{"compound": "reaction MoO2Br2* + Si* → MoO2Br* + SiBr* on Si-terminated Mo3Si(110) precovered with 17.7 Si per nm²", "system": "1.35 nm² surface supercell", "method": "rev-vdW-DF2", "remark": "this method missed its lab check on clean surfaces' barriers; the surface itself rearranges; the layer rearranges into a higher form than its reference, and a lower one may exist; the search may have missed a lower arrangement of the layer; a lower path, on which other bonds change too, may exist", "reverse activation barrier from the separately adsorbed products [eV]": 0.87, "difference in gas-referenced transition-state energy between the covered and clean surfaces (covered − clean) [eV]": 0.87}
{"compound": "TiN(100) slab, bare before N was replaced by 3 F at 1.4 per nm²", "system": "recoil ejection of TiF2 from the surface, Ti at z_top − 1.79 Å (z_top = highest atom), TiF2 kicked as one unit along the outward normal with its shared ligands, bonded to the surface via 4 Ti-N and 4 F-Ti, A = 0.71 nm², T = 0 K, 9.158 eV recoil, single trajectory", "method": "r²SCAN molecular dynamics", "magnetic moment summed over the atomic spheres of the TiF2 at 13.09 fs [μB]": 0.00, "magnetic moment summed over the atomic spheres of the TiF2 at 23.87 fs [μB]": 0.70, "magnetic moment summed over the atomic spheres of the TiF2 at 40.28 fs [μB]": 1.00, "magnetic moment summed over the atomic spheres of the TiF2 at 59.06 fs [μB]": 1.28, "magnetic moment summed over the atomic spheres of the TiF2 at 81.52 fs [μB]": 1.43, "magnetic moment summed over the atomic spheres of the TiF2 at 106.78 fs [μB]": 1.40}
{"compound": "amorphous Si3N4 with surface concentrations [F] = 4.3 nm⁻² and [NH] = 4.3 nm⁻²", "system": "etch step (*N)2(*NH)SiF + CHF3(g) → (*N)2SiF2 + *NH(CHF2) (CHF3 breaking the Si-N back bond (to *NH)), at the Si atom initially bonded to one F (1.59 Å) and three N (1.69, 1.80, 1.84 Å), 1.69 Å bond cleaved, 1.16 nm² surface cell", "method": "HSE06-D3(BJ)//r²SCAN+rVV10", "remark": "not checked against measurements; its edge-sharing tetrahedra may be unusually reactive; one patch of a glass that a learned potential made; one site of one small amorphous model; other bonds change too; the surface is metastable, as it has a lower form", "E(product) − E(separated reactants) [eV]": -2.44}
{"compound": "beta-Ga2O3", "space_group": "C2/m", "system": "K on Ga's site, charge -1, spin 1/2, on the Ga site with 6 O at a mean 2.00 Å, about C1 symmetry, nucleus: Ga with 6 O at 1.94 to 2.08 Å, 4.13 Å from the atom with the most spin", "method": "HSE06 hybrid DFT", "remark": "this charge is never the stable one; the isotropic part lacks core polarization", "A_iso(⁶⁹Ga) [MHz]": -11.4, "Ga-69 dipolar hyperfine constant A_dip (A∥ = A_iso + 2A_dip) [MHz]": 1.06}
{"compound": "α-cristobalite SiO2(101) slab bearing 4.9 single silanols (≡Si-OH) per square nanometer of surface", "system": "band of the Si-O stretch of OH bonded to Si (mixed with the bend of OH bonded to Si; motion of the slab's own bonds; the lower in wavenumber of 2 such; one mode per cell) at the reacting site after the step O-H* + Hf(MeCp)2Me(OMe) → O-Hf(MeCp)2Me* + MeOH, 1.6 nm² supercell", "method": "rev-vdW-DF2", "remark": "the product may have lower forms", "mean internuclear distance r of the bonds taking part in the stretch [Å]": 1.636}
{"compound": "Zr substituting for one Mo atom 2.3 Å beneath the stepped Mo(321) surface", "method": "rev-vdW-DF2", "remark": "run without spin, though it may be magnetic", "Zr height above the topmost atoms of the clean surface [Å]": -2.31, "shift of Zr from its lattice site [Å]": 0.02, "shortest Zr–Mo distance [Å]": 2.68, "Bader charge on Zr [e]": 1.08, "maximum relaxation distance of any host atom [Å]": 0.21}
{"compound": "H interstitial near the interfaces of a HfO2/SiO2/Si(001) gate stack", "system": "1.3 Å into the amorphous HfO2 from interface 3, the second interface of SiO2 with HfO2, bonded to 1 O at charge +1, bonded to 2 Hf at charge -1, Fermi level at the VBM of Si, against H2 molecules", "method": "HSE06 hybrid DFT", "remark": "one site in one model; not checked against measurements", "E_form(q = +1) [eV]": -0.30}
{"compound": "Ni(C2H5)Cl adsorbed on Al-terminated NiAl(100)", "method": "r²SCAN+rVV10//rev-vdW-DF2", "remark": "the same calculation in rev-vdW-DF2 missed its lab check", "formation energy referenced to solid Ni and gas-phase CH4, HCl and H2 [eV]": -1.65}